Formula & Symmetry & Case & Functional & Remark & Result & experiment \\
\hline
Co2Pb3 & P-3m1 & - & EAM (force field) & doubtful: it relaxed to a cell whose proportions differ from the given one's by over 8% & elastic constant C$_{11}$ 78.65 GPa; elastic constant C$_{12}$ 78.62 GPa; elastic constant C$_{13}$ 48.60 GPa; elastic constant C$_{33}$ 83.25 GPa; elastic constant C$_{44}$ 18.34 GPa & - \\
La$_2$CuAu$_3$Pb$_4$ & P-4m2 & - & PET-MAD-S 1.6 (machine-learned potential) & - & atomic volume 25.6 Å³ per atom & - \\
α-molybdenum monoboride & - & - & r2SCAN & - & elastic constant C$_{33}$ 584.0 GPa; elastic constant C$_{44}$ 227.8 GPa; ν (Hill average) 0.225; v$_L$ (polycrystal) 8.466 km s⁻¹; transverse elastic wave velocity in the polycrystal 5.045 km s⁻¹; θ$_D$^el 764.4 K & MoB (phase not stated): Debye temperature 553 K (calorimetric, low-temperature specific heat) \\
Sc$_4$TiCd$_5$ & P4/mmm & biaxially strained by +1% in the (110) plane, cell otherwise fixed & r2SCAN & - & net magnetization 0.15 Bohr magnetons per atom & - \\
AgSi$_2$AsP$_2$ & Cc & - & r2SCAN & - & formation enthalpy -0.12 eV per atom & - \\
HfZrSi2O8 & Pm & - & r2SCAN & - & formation enthalpy -3.28 eV per atom & - \\
Ba$_2$TlPCl$_2$ & P-6m2 & - & rev-vdW-DF2 & - & frequency of the lowest Γ-point optical mode (negative values denote imaginary frequencies) 23.88 1/cm & - \\
Zr8OsRu & P-1 & +0.8% uniaxial strain along [001] & HISS & - & density of states within about 0.2 eV of the Fermi energy 0.869 states/eV per atom & - \\
Al3MoC4 & R-3m & - & vdW-DF-cx & doubtful: it includes the strain energy of another functional's geometry & formation enthalpy 0.22 eV per atom & - \\
Co$_4$Pd$_4$Pt$_5$ & I4/m & - & EAM (force field) & - & elastic constant C$_{44}$ 99.24 GPa; ν (Hill average) 0.370; v$_L$ (polycrystal) 4.744 km s⁻¹; transverse elastic wave velocity in the polycrystal 2.156 km s⁻¹; θ$_D$^el 302.7 K & - \\
rutile vanadium dioxide & P4$_2$/mnm & under uniaxial strain of -1.5% in the [110] direction & HSE12 & - & largest atomic spin magnetic moment 0.888 μ_B & - \\
HfFeAs & P-62m & using the NbFeAs cell parameters & PET-OMat-S (machine-learned potential) & - & bulk modulus 206 GPa & - \\
HfSn$_2$PtS$_8$ & P3m1 & biaxially strained by +3.6% in the (0001) plane, cell otherwise fixed & HSE06 & - & calculated band gap 1.44 eV & - \\
plutonium hexaboride & P4/mmm & - & LDA & - & net magnetization 0.00 Bohr magnetons per atom & - \\
Ti$_2$Co$_4$AgIr & P4/mmm & - & MACE-MPA-0 (machine-learned potential) & - & VRH shear modulus G 92.40 GPa; isotropic Young's modulus in the Voigt–Reuss–Hill (VRH) scheme 241.1 GPa; elastic constant C$_{11}$ 297.9 GPa; elastic constant C$_{12}$ 130.6 GPa; elastic constant C$_{13}$ 181.1 GPa; elastic constant C$_{33}$ 274.5 GPa & - \\
Ti3Co5 & P4/mmm & - & r2SCAN & - & a 2.985 Å; unit-cell parameter c 11.48 Å; mass density 7.114 g/cm3; average nearest-neighbor distance ⟨d$_{NN}$⟩ 2.537 Å & - \\